Computed values

We ran PBEsol (partly with r2SCAN force constants) + T-matrix and Boltzmann transport on interstitial H in 4H-SiC (space group P63mc) (4H polytype, charge -1, no free-carrier scattering, 1e20 defects/cm³) (remark: the same calculation in r2SCAN missed its lab check on dopants that give free carriers; the defect's scattering is probably a little low) and found that its mean phonon-defect scattering rate (2 THz) is 0.13 ns⁻¹, its mean phonon-defect scattering rate (3 THz) is 0.72 ns⁻¹, its mean phonon-defect scattering rate (4 THz) is 2.7 ns⁻¹, its mean phonon-defect scattering rate (6 THz) is 47 ns⁻¹, its mean phonon-defect scattering rate (8 THz) is 110 ns⁻¹ and its mean phonon-defect scattering rate (12 THz) is 32 ns⁻¹.